First-principles data

Task: estimate the SOGGA result for Hf6SiAs2 (P3) (remark: doubtful: it includes the strain energy of another functional's geometry).
Answer: ΔH_f -0.83 eV/atom

Task: estimate the SCAN result for ScRhIn5 (P4/mmm) (remark: doubtful: it includes the strain energy of another functional's geometry).
Answer: ΔH_f -0.50 eV/atom

Task: estimate the LDA result for NaCuIn2Se4 (I-42m) (remark: doubtful: it includes the strain energy of another functional's geometry).
Answer: ΔH_f -0.54 eV/atom

Task: estimate the LDA result for KAgCdS2 (P2/c) (remark: doubtful: it includes the strain energy of another functional's geometry).
Answer: ΔH_f -0.68 eV/atom

Q: What does r2SCAN give for TlTaF6 (R-3m)?
A: The ΔH_f is -3.15 eV/atom.

Q: What does vdW-DF3-opt1 give for In3Al3P2As4 (P3m1) (remark: doubtful: it includes the strain energy of another functional's geometry)?
A: The ΔH_f is -0.34 eV/atom.

Task: estimate the rVV10 result for CrMnO2F2 (Cmmm).
Answer: ΔH_f -2.24 eV/atom

Q: What does HSE06 give for SrHOCl (C2/m)?
A: The ΔH_f is -2.24 eV/atom.

Q: What does r2SCAN+D3(BJ) give for Hf3S5Te (P3m1)?
A: The ΔH_f is -1.73 eV/atom.

Q: What does PBEsol give for Sn2TiO4 (P42/mbc)?
A: The ΔH_f is -2.10 eV/atom.

Q: What does r2SCAN give for BaMg5Au2 (Immm)?
A: The ΔH_f is -0.47 eV/atom.

Q: What does r2SCAN-L give for VCr5 (Cmmm) (remark: doubtful: it includes the strain energy of another functional's geometry)?
A: The ΔH_f is 0.02 eV/atom.

Q: What does HSE06 give for LuGa2Al2 (I4/mmm) (remark: doubtful: it includes the strain energy of another functional's geometry)?
A: The ΔH_f is -0.33 eV/atom.

Task: estimate the BEEF-vdW result for VSn4S6Se4 (P3m1).
Answer: ΔH_f -0.43 eV/atom

Q: What does SOGGA give for ordered InAs0.875Sb0.125 (I-42m)?
A: The ΔH_f is -0.13 eV/atom.

Q: What does PET-OMat-S (machine-learned potential) give for Ti3Au2In (P4/mmm)?
A: The ΔH_f is -0.31 eV/atom.